We ran B3LYP on Ba1 Ge3 Te4 (Pm, monoclinic) ((100) in-plane biaxial strain of -0.75%) and found that its calculated band gap Eg is 1.38 eV.

When Co5 Fe1 Zn2 (I4/mmm, tetragonal) is calculated with BEEF-vdW, the calculated band gap Eg is 0.00 eV.

We ran r2SCAN0 on Ag2 K2 S4 Ti1 (P1, triclinic) and found that its calculated band gap Eg is 2.02 eV.

When ZrNbSe4 (P2/m) (-1.5% uniaxial strain along [001]) is calculated with HSE06 hybrid DFT, the calculated band gap Eg is 0.00 eV.

When CsHgScCl6 (P312) is calculated with AM05, the calculated band gap Eg is 2.57 eV.

When La5Ge4 (C2/m) is calculated with HISS, the calculated band gap Eg is 0.00 eV.

When Co2 Fe3 Mn6 Ni1 (Cm, monoclinic) is calculated with HSEsol, the calculated band gap Eg is 0.00 eV.

When Hg3 Mg2 Si4 Sr2 Zn1 (Cm, monoclinic) (constrained to the Sr₂Mg₂ZnCu₃Si₄ lattice) is calculated with HSE06 hybrid DFT, the calculated band gap Eg is 0.00 eV.

We ran DFT (PBEsol) on Mn8 V1 W3 (P3m1, trigonal) ((0001) in-plane biaxial strain of +2.4%) and found that its calculated band gap Eg is 0.00 eV.

We ran rev-vdW-DF2 on Cu1 O3 Sn2 (P4mm, tetragonal) and found that its calculated band gap Eg is 0.00 eV.

We ran DSH on Sr4SeTe3 (Cmmm) and found that its calculated band gap Eg is 2.95 eV.

When zinc telluride (P6₄22, hexagonal) is calculated with HSE06 hybrid DFT, the calculated band gap Eg is 1.29 eV. Experiment gives ZnTe (phase not stated) a band gap of 2.25 eV (direct, mainly room-temperature values).